DFT results

formula	case	theory	remark	log10 k_HPL at 100 °C (k in cm³/molecule/s)	log10 k_HPL at 200 °C (k in cm³/molecule/s)	log10 k_HPL at 300 °C (k in cm³/molecule/s)	log10 k_HPL at 400 °C (k in cm³/molecule/s)
homogeneous gas-phase protolytic reaction between Ga(C₂H₅)₂(OH) and H₂O producing Ga(C₂H₅)(OH)₂ and C₂H₆	-	transition-state theory with Eckart tunneling on PW6B95-D3(BJ)//ωB97X-D3(BJ)	the same calculation in ωB97M-V missed its lab check on rates	-21.2	-19.7	-18.6	-17.8
gas-phase reaction Ru(acac)2(CO) + cyclo[NHSiH2NHSiH2] → RuH(cyclo[NSiH2NHSiH2])(acac)2(CO)	second reactant: a molecular model of a silazane ring of two Si; surface modeled: silicon nitride; acac: acetylacetonate	transition-state theory with Eckart tunneling on ωB97M-V//ωB97X-D3(BJ)	not checked against measurements; the pair has a much lower bound form, so the molecule may stay on the site instead; a structure keeps a stray imaginary mode	-42.0	-36.4	-32.7	-30.1